DFT results

compound; space group; functional; magnetic moment per atom [μB/atom]
CsMnCl4; P4/mbm; r2SCAN+U; 0.00
magnesium hexafluorostannate (MgSnF6); Fm-3m; LDA; 0.00
lithium aluminum disulfide (LiAlS2); R-3m; r2SCAN+rVV10; 0.00
RuBrCl7; C2; r2SCAN+rVV10; 0.00